cleavage of iodine from surface-bound SiClI$_3$, with SiClI$_2$ and I both staying adsorbed, on NiSi$_2$(111) terminated by silicon
functional: RPBE//rev-vdW-DF2
energy of the transition state relative to the gas-phase reactant: 0.72 eV

the reaction MoO2Br2* → MoO2Br* + Br* on Mo(110) precovered with 10.7 O per nm², 1.12 nm² cell
functional: rev-vdW-DF2
remark: this method missed its lab check on clean surfaces' barriers; the layer has a lower arrangement that the search missed; the barrier may be too high, as the path starts above the reactants' lowest state; the layer rearranges into a higher form than its reference, and a lower one may exist
energy of the transition state relative to the gas-phase reactant: -2.28 eV
energy of the transition state less that on the clean surface, both relative to the gas: 2.89 eV

elementary step RuO$_2$* → RuO* + O* on N-covered Ru(0001) with 5.9 preadsorbed N atoms per nm², slab area 1.02 × 10⁻¹⁴ cm² per cell
functional: RPBE//rev-vdW-DF2
remark: any barrier to entering the layer is left out
energy of the transition state relative to the gas-phase reactant: -2.41 eV

surface reaction O$_2$(ad) → 2 O(ad) on Rh(111) with coadsorbed cyclopentadienyl at 1.9 nm⁻², slab area 1.57 × 10⁻¹⁴ cm² per cell
functional: rev-vdW-DF2
remark: this method missed its lab check on clean surfaces' barriers; any barrier to entering the layer is left out
energy of the transition state relative to the gas-phase reactant: -1.86 eV